HSE06 on r²SCAN geometries predicts that the 18 Zn atoms in a-InGaZnO (In:Ga:Zn = 1:2:1) (defect-free, melt-quenched sample 8) (remark: such values missed their lab check; a learned potential made the glass) has a mean absolute C_Q(⁶⁷Zn) (all sites) of 27.0 MHz, a mean absolute ⁶⁷Zn quadrupolar coupling constant C_Q over the 14 sites coordinated by 4 O atoms of 26.6 MHz and a mean absolute ⁶⁷Zn quadrupolar coupling constant C_Q over the 3 sites coordinated by 5 O atoms of 20.0 MHz.